Computed values

Formula, Case, Functional, Remark, Result
interstitial H in amorphous InGaZnO4 of low density (5.24 g/cm³), "168-atom sample no. 4, Fermi level at the conduction band minimum, against ½H2", HISS, "a learned potential made the glass; the activation energy is too high, to judge by measurements; the highest saddle's energy is only estimated", "formation energy of the most stable site plus percolation barrier for migration, charge +1 0.81 eV"
amorphous SiO2 with 4.1 OH per nm², "surface O atom (bonded to H and Si, and to Al of the adsorbate; 0.5 Å below the adsorbate-free surface's top heavy atom) beside the adsorbed product of the step O-H* + O-AlMeCl* → (O)2AlCl* + CH4 (earlier: AlMe2Cl monomer binds at O-H and loses Me as CH4), coverage 0.69 per nm²", PBEsol ΔSCF on r²SCAN+rVV10 geometries, "its lab check passed, but had no case like this; one small patch, and a learned potential made the glass; the surface is metastable, as it has a lower form; the product may have lower forms", O 1s XPS binding energy referred to the vacuum level of the surface before adsorption and calibrated to a single measured peak 540.28 eV; O 1s chemical shift referenced to the substrate's own O 1s line 2.12 eV